formula  space group  method  net magnetic moment [μB/atom]
ScZr3Co8  R3m, No. 160  r²SCAN  0.65
RaFeO2Br  Cmcm, No. 63  r2SCAN+U  0.00
CuNiF4  P2_1/c, No. 14  r2SCAN+U  0.00
Co2PuCl8  P-1, No. 2  r2SCAN+U+rVV10  0.36
Na2NpTeO7  Ama2  r²SCAN  0.00
C2H16N4O18P2U2  P-1, No. 2  r2SCAN+rVV10  0.00
CrTe2F  R-3m, No. 166  r2SCAN+rVV10  0.74
NiRh  C2, No. 5  r²SCAN  0.81
Sn2VCl6  P21/c  r2SCAN+U+rVV10  0.00
SrYb2O4  Pnma, No. 62  r²SCAN  0.29
Na3ScNp2Se6  C2/m, No. 12  r2SCAN+rVV10  0.67
CsKPaF6  P-31c, No. 163  r²SCAN  0.11
Mn2Co3IrAl2  P-4m2, No. 115  r²SCAN  1.04
Ni15Cu4Ge  P4/mmm, No. 123  r²SCAN  0.38
HfVF6  Fm-3m, No. 225  r2SCAN+U  0.00
Mn13Cr3O32  C2/m  r2SCAN+U  0.94
La2CoC  Pmmn, No. 59  r²SCAN  0.00
MnFeRhAl  P-4m2, No. 115  r²SCAN  0.52
Cs3CeSb2Te6  C2/m, No. 12  r2SCAN+rVV10  0.00
Y4Fe3C5  C2/m, No. 12  r²SCAN  0.00
TiNi  P31m, No. 157  r²SCAN  0.00
LiMnPO4  Pnma, No. 62  r2SCAN+U  0.00
eta-W3Mn3C  -  r²SCAN  0.44
MnIr4  I4/m, No. 87  r²SCAN  0.00